Simulation summary

tetragonal BaAl$_{2}$Po$_{4}$ (#97) by GGA-PBEsol => elastic constant C33 56.84 GPa, elastic constant C44 19.02 GPa, Poisson's ratio (Hill average) 0.253, longitudinal speed of sound in a polycrystal 2.581 km/s, transverse speed of sound in a polycrystal 1.483 km/s, elastic Debye temperature 148.1 K
tetragonal Ca$_{2}$PdIn$_{8}$ (#123) by GGA-PBEsol => elastic constant C33 81.60 GPa, elastic constant C44 29.04 GPa, Poisson's ratio (Hill average) 0.289
TaSn2S3Se3 (P3m1) by HSE06+D3(BJ) => elastic constant C33 50.81 GPa, elastic constant C44 16.74 GPa, Poisson's ratio (Hill average) 0.235
V4Mo3 (R-3m) by GGA-PBEsol => elastic constant C33 304.7 GPa, elastic constant C44 95.27 GPa, Poisson's ratio (Hill average) 0.366, longitudinal speed of sound in a polycrystal 6.218 km/s, transverse speed of sound in a polycrystal 2.861 km/s, elastic Debye temperature 399.4 K
Sc6ZnSb2 (P-62m) by GGA-PBEsol => elastic constant C33 111.1 GPa, elastic constant C44 56.62 GPa, Poisson's ratio (Hill average) 0.245
Ta8Nb (I4/mmm) by GGA-PBEsol => elastic constant C33 286.0 GPa, elastic constant C44 69.25 GPa, Poisson's ratio (Hill average) 0.356, longitudinal speed of sound in a polycrystal 4.254 km/s, transverse speed of sound in a polycrystal 2.013 km/s, elastic Debye temperature 258.9 K
tetragonal SrMg$_{2}$Rh$_{2}$ (#139) by HSE06 => elastic constant C33 111.5 GPa, elastic constant C44 30.05 GPa, Poisson's ratio (Hill average) 0.319
tetragonal Cs$_{2}$NbCl$_{4}$Br$_{2}$ (#139) by vdW-DF-cx => elastic constant C33 28.00 GPa, elastic constant C44 14.05 GPa, Poisson's ratio (Hill average) 0.260, longitudinal speed of sound in a polycrystal 2.866 km/s, transverse speed of sound in a polycrystal 1.633 km/s, elastic Debye temperature 174.8 K
tetragonal Ni$_{12}$ZnSb$_{3}$ (#123) by GGA-PBEsol => elastic constant C33 264.2 GPa, elastic constant C44 104.4 GPa, Poisson's ratio (Hill average) 0.314
tetragonal TiZnBi (#139) by GGA-PBEsol => elastic constant C33 130.3 GPa, elastic constant C44 43.26 GPa, Poisson's ratio (Hill average) 0.258, longitudinal speed of sound in a polycrystal 3.843 km/s, transverse speed of sound in a polycrystal 2.193 km/s, elastic Debye temperature 268.2 K
rhombohedral Ti$_{2}$Co$_{3}$Ir$_{3}$ (#166) by HSE06 => elastic constant C33 556.1 GPa, elastic constant C44 139.2 GPa, Poisson's ratio (Hill average) 0.255, longitudinal speed of sound in a polycrystal 6.021 km/s, transverse speed of sound in a polycrystal 3.452 km/s, elastic Debye temperature 488.1 K
rhombohedral Ta$_{5}$V$_{2}$C$_{7}$ (#166) by GGA-PBEsol => elastic constant C33 563.8 GPa, elastic constant C44 258.5 GPa, Poisson's ratio (Hill average) 0.228